DFT results

Task: estimate the r²SCAN result for Ba8Be24O31 (C2).
Answer: bulk modulus 136 GPa

Q: What does r²SCAN give for Zr6ON4H2 (R-3m)?
A: The volume is 11 Å³ per atom.

Q: What does GGA-PBEsol give for SrLa$_7$Ni$_4$Se$_8$S$_8$ (Cm)?
A: The bulk modulus is 81 GPa.

Q: What does HSE06+D3 give for Al$_2$SnTe (I-42d)?
A: The energy of formation is -0.1 eV per atom.

Q: What does Boltzmann equation in r2SCAN give for LuVIr$_2$Sb$_2$ (I-42d) (temperature: 300)?
A: The mean lattice thermal conductivity in r2SCAN at 300 K is 6.3 W/(m K), the lattice thermal conductivity in its worst direction at 300 K by the Boltzmann equation in r2SCAN is 5.80 W/(m K), the ratio of the best direction's lattice thermal conductivity to the worst's at 300 K by the Boltzmann equation in r2SCAN is 1.14, the mean width of the phonons, as a share of their frequency, at 300 K by the Boltzmann equation in r2SCAN is 0.72 % and the share of the lattice thermal conductivity that is tunnelling between modes at 300 K by the Boltzmann equation in r2SCAN is 2.43 %.

Q: What does r2SCAN+U give for Ni$_{11}$O$_{18}$ (C2/m) (temperature: 300)?
A: The share of the heat-carrying phonons' scattering that is by four-phonon collisions at 300 K by the Boltzmann equation in r2SCAN+U is 3.6 % and the free path beyond which half of the heat is carried at 300 K by the Boltzmann equation in r2SCAN+U is 50.7 nm.

Task: estimate the r²SCAN result for Al$_2$CTe (I-42d).
Answer: shear modulus 60 GPa and Young's modulus 148 GPa

Q: What does perturbation theory (r2SCAN) give for SnS (P213) (temperature: 300, bands: hse06, carriers: holes, doping: 19)?
A: The electronic permittivity, as AMSET was given it is 9.5.